Computed values

According to LDA, Sr2HfPbO6 (space group P4/mmm) has a calculated energy gap of 0.70 eV.